Calculated properties

amorphous InGaZnO4, O atom (bonded to 2 In, 1 Ga and 1 Zn; 2.71 Å from the defect) at an O vacancy holding one H (charge +1; as H on metal; the missing O was bonded to 1 In and 2 Zn; nearest metals Zn at 2.0 Å, In at 2.1 Å, Zn at 2.3 Å, Ga at 2.8 Å and Ga at 3.0 Å); DFT (r2SCAN) (remark: such values missed their lab check; a learned potential made the glass); C_Q(¹⁷O) 2.47 MHz; quadrupolar asymmetry parameter ηQ 0.69
zinc-blende BP (F-43m), Sn on B's site, charge +1, no free-carrier scattering, 1e20 defects/cm³; HSE06 (partly with r²SCAN force constants) + T-matrix and Boltzmann transport (remark: the same calculation in r2SCAN missed its lab check on dopants that give free carriers; from a small supercell, whose images affect the defect strongly); average phonon-defect relaxation rate 1/τ at 1.5 THz, force-constant change only 0.028 ns⁻¹; average phonon-defect relaxation rate 1/τ at 2 THz, force-constant change only 0.092 ns⁻¹; average phonon-defect relaxation rate 1/τ at 3 THz, force-constant change only 0.53 ns⁻¹; average phonon-defect relaxation rate 1/τ at 4 THz, force-constant change only 2.1 ns⁻¹; average phonon-defect relaxation rate 1/τ at 6 THz, force-constant change only 35 ns⁻¹; average phonon-defect relaxation rate 1/τ at 8 THz, force-constant change only 120 ns⁻¹